First-principles data

MFM capacitor at 0 V (ferroelectric: tetragonal P4mm KNbO3 (001), both electrodes: V (001)), 16 cation planes thick, ending in NbO2 below and KO above, bcc V strained to fit the film, abrupt single-domain model, polarized away from the top interface, reached by spontaneous reversal from the opposite polarity, at the interface that the polarization points toward
functional: r2SCAN+rVV10
remark: not checked against measurements; the electrode is strained by up to 5.8%
interplanar distance from the film's interfacial cation layer to the nearest electrode plane: 1.92 Å
rumpling of the electrode's first atomic plane: 0.00 Å
total Bader charge in the interface-side half of the electrode slab: 4.06 e/nm²
average Bader charge of the film's outermost O atoms: -1.26 e
height of the film's outermost O atom relative to its last cation plane: -0.04 Å

bare (010) surface of NiSi (space group Pnma, b < a and b < c), O atom (bonded to C and Al, and to Si of the surface) of intact adsorbed AlMe2(OiPr), coverage 0.44 per nm²
functional: r2SCAN+rVV10
remark: the thin slab distorts; the surface is metastable, as it has a lower form; at best metastable, as a reacted form is lower
O–C bond length: 1.48 Å
O–Al bond length: 1.90 Å
O(adsorbate)-Si(surface) bond distance: 1.75 Å
vertical position with respect to the top non-H surface atom prior to adsorption: 1.7 Å

interstitial B at the Σ5 (310)[001] symmetric tilt grain boundary in CsCl-type NiAl, one B atom per 0.52 nm² of boundary, pulled along its normal at 0 K with the lateral lattice held, 112-site bicrystal 5.7 Å across at its narrowest with boundaries 13 Å apart, strain counted from the clean bicrystal's length, tension positive
functional: GGA-PBEsol
normal stress under 0% tensile strain: -2.0 GPa
normal stress under 3% tensile strain: 4.7 GPa
normal stress under 6% tensile strain: 10.2 GPa
normal stress under 9% tensile strain: 14.7 GPa
normal stress under 12% tensile strain: 18.3 GPa
normal stress under 15% tensile strain: 20.9 GPa

interstitial O near the interface of monoclinic ZrO2(001) on amorphous SiO2, 2.4 Å into the monoclinic ZrO2 from interface 1, bonded to 1 O at charge +2, bonded to 1 Si + 1 Zr at charge -2
functional: HSE06 hybrid DFT
remark: one site in one model; a metastable level; includes a wider rearrangement of the stack; the defect moves or rebonds away from this site; not converged with the cell's size; its depth differs with its charge; this method missed its lab check; includes rebonding
mass-weighted distortion ΔQ (+2/+1): 25.1 amu^½ Å

S solute at the Σ9 (114)[1-10] STGB in fcc Rh, substituting for Rh, 0.82 solute atoms per nm²
functional: r2SCAN + Landauer transport
remark: this method missed its lab check on pure metals' clean boundaries; may not be converged
segregation-induced change in GB specific resistance: 0.049 fΩ m²
resistance–area product (RA): 0.458 fΩ m²
mean electron reflectivity: 52.1 %
ballistic Landauer conductance per unit area: 1.137 ×10¹⁵ S/m²

ordered Hf0.5Zr0.5O2 (Pc, No. 7), Sr_Hf–W_Hf complex, polar orthorhombic phase, Hf and Zr in alternate (001) planes, charge +1, spin 1/2, about C1 symmetry, nucleus: Zr with 7 O at 2.03 to 2.29 Å, 4.02 Å from the atom with the most spin
functional: r2SCAN on HSE06 geometries
remark: this charge is never the stable one; the isotropic part is numerically unsure by about 3 MHz; the isotropic part lacks core polarization; in a test radical the isotropic part was over 25% off the all-electron value
⁹¹Zr isotropic hyperfine coupling constant: -14.3 MHz

amorphous gallium zinc oxide with an atomic Ga:Zn ratio of 5:1, Ga atom (bonded to 4 O; 3.41 Å from the defect) at an O vacancy with one H 2.9 Å away (charge -1; as H on metal; the missing O was bonded to 3 Ga; the metals nearest to the vacant site are Ga at 1.5 Å, Ga at 1.6 Å, Ga at 2.1 Å, Ga at 3.1 Å and Ga at 3.5 Å)
functional: r2SCAN meta-GGA
remark: not checked against measurements; a learned potential made the glass; metals trap two of the electrons; without the cell's charged background, about 0.2 eV higher per unit of positive charge; with the core hole its sign may differ
Ga 1s binding energy shift in the initial-state approximation, relative to the Ga mean in the pristine film: -0.07 eV
initial-state Ga 1s core-level shift (CLS) from the same atom's binding energy in the pristine structure: -0.13 eV

baddeleyite (zirconia), Fe_i defect, charge +3, 3 unpaired electrons, no free-carrier scattering, 1e20 defects/cm³, averaged over directions
functional: HSE06 (partly with r2SCAN force constants) + T-matrix and Boltzmann transport
remark: the same calculation in r2SCAN missed its lab check on dopants that give free carriers; the defect's scattering is probably a little low; leaves out scattering by the defect's spin or reorientation; the host's anharmonic force constants fit less well than usual
κ_lat at room temperature with defect-induced IFC changes alone (defect mass set to zero): 8.89 W m⁻¹ K⁻¹